DFT results

Within r2SCAN+rVV10, a parallel bilayer of SnS2 on GaSe with its upper layer shifted 5/12 of the cell's long diagonal from AbbA AbC stacking (sites lettered from the bottom, anions in capitals, strained to a common lattice, AbbA BcA is at 1/3) (remark: not checked against measurements) is found to have a ΔE$_{stack}$ (reference: AbbA BcA) of 9.15 meV per unit cell, an interlayer spacing d (between the facing atomic planes) of 3.239 Å and an electrostatic potential jump from the vacuum below to the vacuum above of -72.4 mV.
Within HSE06 (relaxed in HSE06), O_i in amorphous In$_{2}$O$_{3}$ (mean over sites) (remark: a learned potential made the glass; not checked against measurements, and a related check on crystals missed) is found to have a (0/-) defect level below the bottom of the conduction band of 0.14 eV, a (-/2-) defect level below the bottom of the conduction band of 0.83 eV, a (0/2-) defect level above the top of the valence band of 1.55 eV, a (0/-) defect level above the top of the valence band of 1.92 eV and a (-/2-) defect level above the top of the valence band of 1.23 eV.
The reaction SiMe3(NMe2) → SiMe3* + NMe2* (opening one of the surface's Si-O bonds; SiMe3(NMe2) = (dimethylamino)trimethylsilane) on α-cristobalite SiO2(101) with 4.9 Cl per nm² (1.63 nm² cell) was studied in HSE06-D3(BJ)//r2SCAN+rVV10 (remark: not checked against measurements), where its reaction energy with the products still adsorbed, referenced to the separated reactants equals 2.09 eV.
Within transition-state theory with Eckart tunneling on ωB97M-V//ωB97X-D3(BJ), the silylation channel of the gas-phase NbF$_{5}$ + SiH$_{4}$ reaction leading to Nb(SiH$_{3}$)F$_{4}$ + HF (remark: not checked against measurements) is found to have a log10 of the bimolecular rate constant in cm³/(molecule·s) at 100 °C (high-pressure limit) of -38.1, a log10 of the bimolecular rate constant in cm³/(molecule·s) at 200 °C (high-pressure limit) of -32.7, a log10 of the bimolecular rate constant in cm³/(molecule·s) at 300 °C (high-pressure limit) of -29.1 and a log10 of the bimolecular rate constant in cm³/(molecule·s) at 400 °C (high-pressure limit) of -26.6.
Within harmonic transition-state theory on r2SCAN+rVV10//rev-vdW-DF2, the RuH$_{2}$(PF$_{3}$)* → RuH(PF$_{3}$)* + H* step on ruthenium/silicon-terminated CsCl-type RuSi(110) (remark: the same calculation in rev-vdW-DF2 missed its lab check on barriers) is found to have a log10 of the forward rate constant in s⁻¹ at 200 °C of 7.3, a log10 of the forward rate constant in s⁻¹ at 300 °C of 8.3, a log10 of the forward rate constant in s⁻¹ at 400 °C of 9.0 and a log₁₀(k_−1/s⁻¹), reverse step, per site with θ = 1 for each reacting adsorbate, T = 300 °C of 9.8.
Within transition-state theory on r2SCAN+rVV10 (no better than guessing on published processes), the initial uptake of Co(CO)3(NO) with no inhibitor on bare Cu(111) versus methylated amorphous SiO2 (a model of SiOCH), with 2.8 Si-CH3 and 1.4 OH per nm² (precursor at 10 Pa) (remark: this method missed its lab check on sticking probabilities; first steps on ideal surfaces, not a film's selectivity; one patch of a glass that a learned potential made; the slab may have a lower form; this approach missed its lab check on selectivity) is found to have a log10(R_Cu(111)/R_SiOCH) for uptake at 150 °C of 16.6 and a log10(R_Cu(111)/R_SiOCH) for uptake at 250 °C of 13.4.
the third transition state in the aqueous cleavage of the Si-O bond of SiH(OH)2-OSiH3 (a cluster model of hydrogen silsesquioxane) by HF with H3O⁺ (3 further explicit waters, etchant at 1 mol/L, its parts already together, associative path; at this point: Si-O breaks) was studied in B3LYP-D4/C-PCM, where its Si–O distance to the leaving group equals 2.244 Å and its magnitude of the imaginary wavenumber equals 73 cm⁻¹.
Within PBEsol, the band of the bend of SiH bonded to C and two Si (the 3rd highest in wavenumber of 3 such; one mode per cell) at the reacting site after the step Si2H6(g) → Si2H5* + H* (at the two atoms of one dimer (bare Si and bare C)) on Si(001)-2×1 surface without adsorbates (2.4 nm² cell) (remark: not checked against measurements; the product may have lower forms) is found to have an IR intensity per cell with the field normal to the surface of 0.0 km/mol.
Within ωB97M-V/SMD//B3LYP-D4, the aqueous cleavage of the Si-Si bond of SiH-Si across the dimer of a nine-atom cage cut from Si(100) and capped with H (a cluster model of silicon) by F⁻ (3 further explicit waters, etchant at 1 mol/L, associative path) (remark: this method missed its lab check; no saddle was found, so a constrained structure stands in for it) is found to have an electronic energy of TS2 (Si–Si bond cleavage) relative to separated reactants of 1.3 kJ/mol and an electronic energy of TS3 (Si–O bond formation) relative to separated reactants of 8.6 kJ/mol.
Within HSE06 on r2SCAN geometries, an O atom (bonded to 1 In, 1 Ga and 1 Zn; 3.94 Å from the defect) at an O vacancy holding two H (charge +2; as one H on metal and a hydroxyl; the missing O was bonded to 2 In, 1 Ga and 1 Zn; nearest metals Zn at 2.0 Å, Ga at 2.1 Å, In at 2.6 Å, In at 2.7 Å and Ga at 3.3 Å) in low-density a-InGaZnO$_{4}$ model with ρ = 4.75 g·cm⁻³ (remark: such values missed their lab check; a learned potential made the glass) is found to have a ¹⁷O quadrupolar coupling constant C_Q of 5.86 MHz.
the gas-phase dissociative electron attachment e⁻ + InMeF2 → InMeF⁻ + F was studied in ωB97M-V//ωB97X-D3(BJ) (remark: not checked against measurements), where its reaction threshold energy from thermochemistry at 0 K equals 2.88 eV.
Ga$_{0.75}$Sc$_{0.25}$N, layered hexagonal, buckling suppressed by constraint, Lu dopant on 12.5% of cation sites (stress-free, one quasi-random Ga30Sc12Lu6N48 cell) was studied in r2SCAN (remark: not checked against measurements), where its lattice constant a equals 3.490 Å and its unit-cell edge c equals 4.623 Å.
The B$_\text{C}$–v$_\text{C}$ pair in diamond (carbon) (charge 0, spin 1/2, about Cs symmetry, nucleus: C with 4 C at 1.51 to 1.56 Å, 1.51 Å from the atom with the most spin, mean of 2 alike) was studied in HSE06 (remark: may be spin-contaminated), where its isotropic ¹³C hyperfine coupling constant equals -15.1 MHz, its dipolar ¹³C hyperfine coupling constant T (A∥ = a$_{iso}$ + 2T) equals 1.47 MHz, its integrated spin magnetization in the atom's Voronoi volume equals 0.000 electrons, its atomic s spin population ρ$_{s}$ (PAW sphere) equals -0.002 electrons and its spin-up minus spin-down p occupation in the atom's PAW sphere equals -0.008 electrons.
the gas-phase EI fragmentation pathway WClBr$_{4}$ + e⁻ → WClBr$_{3}$ + Br⁺ + 2e⁻ was studied in B2GP-PLYP-D3(BJ)//ωB97X-D3(BJ) (remark: not checked against measurements), where its reaction threshold energy from thermochemistry at 0 K equals 13.95 eV.
Within ωB97M(2)//PBE0-D3(BJ), the gas-phase reaction GaHEt2 → GaEt2 + H (remark: not checked against measurements) is found to have a DH_298 (bond dissociation enthalpy) of 336.8 kJ/mol.
Within r2SCAN, heavily tantalum-doped SnO$_{2}$ (P42/mnm) with 3.12% tin-site substitution (8.6×10²⁰ cm⁻³) (periodic array of neutral dopants, at the undoped r2SCAN lattice, no spin-orbit coupling) (remark: the same calculation in HSE06 missed its lab check) is found to have a m*$_{opt}$ (electrons) of 0.389 m_e and a bare plasma frequency ω$_{p}$ of 1.75 eV.